| compound | symmetry | method | result |
|---|---|---|---|
| Ba2SrGa2Al3 | P63/mmc | r²SCAN | mean Ba Bader volume 28.3 Å3; mean Sr Bader volume 24.4 Å3; mean Ga Bader volume 36.1 Å3; mean Al Bader volume 22.7 Å3 |
| CsAmW2O8 | C2/c | r²SCAN | electric field gradient Vzz at Cs 4.39 ×10²¹ V/m²; EFG asymmetry parameter η at the Cs site 0.56; absolute value of the nuclear quadrupole coupling constant of cesium 0.364 MHz; frequency of the uppermost Cs NQR line 0.076 MHz; electric field gradient Vzz at W 30.6 ×10²¹ V/m²; EFG asymmetry parameter η at the W site 0.64 |